Computed values

Formula	Symmetry	Functional	Remark	Formation energy [eV per atom]
Nb3Ru	Pm-3n	DFT-LDA	-	-0.19
LaMgGa₄	P6/mmm	PET-OMAD-S (machine-learned potential)	-	-0.44
CoIrNiAl	Pmmm	PET-OMat-S (machine-learned potential)	-	-0.35
CoNi₅In₂	I4/mmm	SevenNet-l3i5 (machine-learned potential)	-	-0.03
SiSb₄Se₇	P3̄m1	optB88-vdW	-	-0.19
CaAuBi	P4/nmm	HSE06 hybrid DFT	doubtful: it includes the strain energy of another functional's geometry	-0.65
Ga₄N₂PSb	Amm2	WC	-	-0.11
Sc₅Co₄Cu	P4/mmm	GGA-PBEsol	-	-0.36